1. PdKCl<sub>2</sub>F (P4/mmm): r²SCAN average K Bader charge 0.88 e, average Pd Bader charge 0.99 e, average Cl Bader charge -0.59 e, average F Bader charge -0.70 e
2. NbCu<sub>2</sub>YSr<sub>2</sub>O<sub>8</sub> (P4/mmm): r²SCAN average Sr Bader charge 1.64 e, average Y Bader charge 2.23 e, average Cu Bader charge 1.09 e, average Nb Bader charge 2.88 e, average O Bader charge -1.32 e
3. Y<sub>2</sub>NS (R3m): r²SCAN average Y Bader charge 1.76 e, average N Bader charge -2.05 e, average S Bader charge -1.47 e
4. Ba2InSn8 (P-1): r²SCAN average Ba Bader charge 1.21 e, average In Bader charge 0.04 e, average Sn Bader charge -0.31 e
5. FeZnNa<sub>4</sub>O<sub>6</sub> (C2): r2SCAN+U average Na Bader charge 0.86 e, average Zn Bader charge 1.41 e, average Fe Bader charge 1.98 e, average O Bader charge -1.14 e
6. Cu<sub>2</sub>As<sub>4</sub>S<sub>3</sub>Cl<sub>2</sub> (P2<sub>1</sub>/m): r2SCAN+rVV10 average Cu Bader charge 0.63 e, average As Bader charge 0.46 e, average S Bader charge -0.59 e, average Cl Bader charge -0.67 e
7. Zr<sub>8</sub>C<sub>4</sub>O (P-4m2): r²SCAN average Zr Bader charge 1.33 e, average C Bader charge -2.28 e, average O Bader charge -1.50 e
8. InAu<sub>3</sub>Ca<sub>2</sub> (Imm2): r²SCAN average Ca Bader charge 1.45 e, average Au Bader charge -0.98 e, average In Bader charge 0.04 e
9. AuRb<sub>4</sub>H<sub>3</sub> (Pmmm): r2SCAN+rVV10 average Rb Bader charge 0.78 e, average Au Bader charge -0.79 e, average H Bader charge -0.77 e
10. zircon-type ScVO4 (I41/amd): r²SCAN average Sc Bader charge 2.18 e, average V Bader charge 2.27 e, average O Bader charge -1.11 e
11. Cr<sub>3</sub>N<sub>2</sub> (C2/m): r²SCAN average Cr Bader charge 1.06 e, average N Bader charge -1.59 e
12. AlRuY<sub>2</sub>C (P4/mmm): r²SCAN average Y Bader charge 1.63 e, average Ru Bader charge -0.65 e, average Al Bader charge -1.06 e, average C Bader charge -1.56 e
13. Mg3AuIn (Pm-3m): r²SCAN average Mg Bader charge 1.47 e, average Au Bader charge -2.75 e, average In Bader charge -1.67 e
14. K2TiTe2S (C2/c): r2SCAN+rVV10 average K Bader charge 0.81 e, average Ti Bader charge 1.61 e, average Te Bader charge -1.05 e, average S Bader charge -1.13 e
15. PtTe<sub>5</sub> (C2/m): r2SCAN+rVV10 average Pt Bader charge -0.41 e, average Te Bader charge 0.08 e
16. LuIrSn (P-62m): r²SCAN average Lu Bader charge 1.67 e, average Ir Bader charge -1.81 e, average Sn Bader charge 0.13 e